With rev-vdW-DF2, we obtain for PtPdSe₄ in P2₁/c, no. 14 a lattice constant a of 7.809 Å, a lattice constant b of 5.784 Å, a lattice constant c of 5.921 Å, a density of 7.668 g/cm³, a mean distance to the nearest neighbour of 2.448 Å and a β of the conventional cell of 91.11 °.